First-principles data

| Compound | System | Method | Remark | O 1s core ionization energy (relative to the vacuum level of the surface with no adsorbate, calibrated using one experimental peak) [eV] | O 1s CLS relative to the substrate component [eV] | O 1s BE shift from the substrate line (initial-state part only) [eV] | Screening component of the substrate-referenced oxygen 1s binding-energy shift [eV] |
|---|---|---|---|---|---|---|---|
| bare wurtzite ZnO(10-10) | surface O atom (bonded to H and 3 Zn; level with the adsorbate-free surface's top heavy atom) beside reacted HCOOH (split into CHO2 (on Zn) and H (on O)), coverage 0.75 per nm² | r2SCAN ΔSCF on r2SCAN+rVV10 geometries | other products may be lower | 537.63 | 2.16 | 1.04 | 1.12 |